Computed values

formula  symmetry  method  result
Ca3Co3N5  P-1  r2SCAN meta-GGA  average partial charge on calcium by Bader partitioning 1.46 e; average partial charge on cobalt by Bader partitioning 1.00 e; average partial charge on nitrogen by Bader partitioning -1.48 e
C18H6S3  P21  r2SCAN+rVV10  NN C–H separation 1.08 Å; distance between nearest carbon atoms 1.39 Å; NN C–S separation 1.78 Å
Pd8Bi2Sb  Immm  r2SCAN meta-GGA  absolute value of eQV_zz/h at the antimony nucleus 75.7 MHz; highest zero-field quadrupole resonance frequency of the Sb nuclei 21.8 MHz
Li2CaHgCl6  R3  r2SCAN meta-GGA  calculated smallest direct gap including spin–orbit coupling (SOC) 3.36 eV
WPd3  Pmmn  r2SCAN meta-GGA  unscreened plasma energy of the conduction electrons 4.35 eV; lowest of the three principal unscreened plasma energies 2.72 eV; ħω of the lowest plasmon 9.28 eV; solar absorptivity of the opaque material 38 %; visible light transmittance of a 10 nm film 12 %; hyperbolic window width 0.03 eV
TiOF  Pmmn  r2SCAN+U+rVV10 shifted to the HSE06 gap  n(0) 1.89; optical permittivity ε_opt 3.57; index of refraction at 589 nm 1.94; optical anisotropy Δn in the long-wavelength limit 0.254; birefringence at 589 nm 0.299; lowest photon energy with direct absorption coefficient α_dir ≥ 1 μm⁻¹ 3.14 eV
PmCuPBr  R-3m  r2SCAN+rVV10  m_e* 0.73 m_e
Cr4GeSe8  F-43m  r2SCAN meta-GGA  logarithmic derivative of the magnetic moment with respect to volume 0.51; K 53.7 GPa
Mg2Rh3Sn2  R-3m  r2SCAN meta-GGA  DOS at E_F 0.58 per eV per atom
Rh2SnAs  Pmn21  r2SCAN meta-GGA  imaginary part of the interband dielectric function at 3 eV 16; imaginary part of the interband dielectric function at 5 eV 12
InTeF  P21/m  r2SCAN+rVV10  C44 4.6 GPa; C55 9.9 GPa; C66 1.1 GPa; C15 -0.9 GPa; C25 0.7 GPa; C35 2.0 GPa
Ta4Nb3Mo2  P-1  r2SCAN meta-GGA  average Bader volume per Ta atom 17.6 Å3; average Bader volume per Nb atom 16.4 Å3; average Bader volume per Mo atom 18.5 Å3